Calculated properties

| Crystal | System | Theory | Remark | Result |
|---|---|---|---|---|
| C-type Y$_2$O$_3$ | Si–F complex (Si$_{Y}$–F$_{O}$), charge -2, on the Y site with 6 O at 2.25 to 2.33 Å, atom: Y with 1 F at 2.19 Å and 5 O at 2.19 to 2.41 Å, 2.2 Å from the defect | r2SCAN ΔSCF | such values missed their lab check, which had only other elements | initial-state part of the Y 3d shift (relative to the same site in the perfect crystal) -0.44 eV |
| tetragonal SnO | Y–Y complex (Y$_{Sn}$–Y$_{Sn}$), charge 0, atom: Y with 5 O at 2.17 to 2.28 Å, part of the defect | r2SCAN ΔSCF | such values missed their lab check, which had only other elements | initial-state part of the Y 3d shift (relative to Y on Sn's site at charge +1) -0.84 eV |